| Compound | Space group | Case | Functional | Remark | Result |
|---|---|---|---|---|---|
| SiH2Cl on the Si-terminated tetragonal MoSi2(112) surface at an initial F coverage of 14.5 atoms/nm² | - | surface cell area 1.24 nm² | optB88-vdW//rev-vdW-DF2 | the same calculation in rev-vdW-DF2 missed its lab check on clean surfaces; the surface itself rearranges; the layer rearranges into a higher form than its reference, and a lower one may exist; an adsorbed state may be short-lived; the layer has a lower arrangement that the search missed; may include a further rebuilding of the surface | change in adsorption energy from the clean surface (positive if weaker) 0.72 eV |
| copper | Fm-3m, no. 225 | under [111] uniaxial compressive stress | DFT (r2SCAN) | past the first instability in r2SCAN | shortest Cu-Cu distance (among the unstrained crystal's neighbours, at the highest stress) 2.35 Å; longest Cu-Cu distance (among the unstrained crystal's neighbours, at the highest stress) 2.75 Å |
| the reaction WOCl4* → WCl4* + O* on Si-terminated tetragonal WSi2(112) | - | - | harmonic transition-state theory on r2SCAN+rVV10//rev-vdW-DF2 | the same calculation in rev-vdW-DF2 missed its lab check on barriers; the surface itself rearranges; a lower path, on which other bonds change too, may exist; a reactant or product has no intact minimum | log10 of the forward rate constant in s⁻¹ (200 °C) 2.5; log10 of the forward rate constant in s⁻¹ (300 °C) 4.3; log10 of the forward rate constant in s⁻¹ (400 °C) 5.6; log10 of the reaction probability per collision from the gas (300 °C) 0.0 |
| clean monoclinic HfO2(001) | - | ordered monolayer of the thiol C2H6S (R-SH → RS* + H*, R = ethyl, H* on a surface anion), 3.79 × 10¹⁴ molecules/cm², 1 per cell | optB88-vdW on rev-vdW-DF2 geometries | this kind of calculation missed its lab check; such changes were mostly too negative | change in work function on coating (the step in the vacuum level, with no band bending) -1.23 eV |
| bare RuAl(110) | - | O atom (bonded to C and Ti, and to Al of the surface; one of 2 alike) of intact adsorbed Ti(OMe)4, coverage 1.00 per nm² | PBEsol ΔSCF on r2SCAN+rVV10 geometries | not checked against measurements | core-level O 1s binding-energy shift (relative to O bonded to C and Ti in gaseous Ti(OMe)4, after adding the adsorbate-free surface's work function) -0.84 eV |
| single cobalt atom on the (110) face of tantalum | - | - | r2SCAN+rVV10 | functionals disagree on its spin | distance to the nearest Ta atom (at its lowest site) 2.45 Å; height above the clean surface's outermost atom (at its lowest site) 1.70 Å; Bader charge (at its lowest site) -0.57 e; magnitude of its Hirshfeld spin moment (at its lowest site) 1.69 μB |
| molybdenum | Im-3m, no. 229 | Br at an interstitial site (Br(i)), lowest-energy site, Br referenced to gas-phase Br2 | r2SCAN+rVV10 on rescaled r2SCAN geometries | not checked against measurements; the small cell strains the interstitial, raising its energy | solution energy (without zero-point energy) 8.55 eV; solution energy (with zero-point energy from r2SCAN) 8.59 eV |
| interstitial F in amorphous In-Ga oxide (In:Ga = 2:1) | - | charge -1, as a fluoride ion, with F bonded to Ga at 2.07 Å, In at 2.24 Å, In at 2.29 Å | DFT (r2SCAN) | a learned potential made the glass | highest harmonic wavenumber of the defect's atoms, with the host held 367 cm-1; Bader charge of that F -0.81 e |
| GaN(10-10), with one F on each top Ga and one H on each top N | - | band of the N-H stretch of hydrogen-bonded NH bonded to three Ga (6 modes per cell), cell area 1.0 nm² | rev-vdW-DF2 | - | harmonic wavenumber (intensity-weighted mean) 3257 cm-1 |
| clean Ru(0001) | - | reaction Cl* + SiMe3* → SiMe3Cl (ligand's removal by a reducing agent's fragment; following SiMe3Cl → SiMe3* + Cl*; the grafted Si is bonded to three Ru of the surface), 1.01 nm² surface cell | r2SCAN+rVV10 | - | Bader charge of the reacting Si atom at the transition state 2.74 e; Bader charge of the reacting Cl atom at the transition state -0.67 e |
| appearance of H⁺ from gaseous HNiPr2 under electron impact (co-products: (CH3)2CHNHC(CH3)2 + 2 e⁻) | - | parent molecule: diisopropylamine | PBE0-D3(BJ)//ωB97X-D3(BJ) | - | thermochemical threshold energy at 0 K 17.21 eV |
| V_O + 2 F near the a-HfO2/a-InGaZn4O7 interface | - | 0.2 angstroms inside the HfO2 (amorphous) from interface 1 | hybrid DFT (HSE06) | one site in one model; the defect moves or rebonds away from this site; a lower structure may be missing; not checked against measurements | binding energy (positive if bound) relative to 2 separate atoms of interstitial F 4.1 Å into the amorphous HfO2 (Fermi level at the VBM of amorphous InGaZn4O7) -6.65 eV; binding energy (positive if bound) relative to 2 separate atoms of interstitial F 4.1 Å into the amorphous HfO2 (Fermi level at mid-gap of amorphous InGaZn4O7) -1.70 eV; binding energy (positive if bound) relative to 2 separate atoms of interstitial F 4.1 Å into the amorphous HfO2 (Fermi level at the CBM of amorphous InGaZn4O7) -0.66 eV |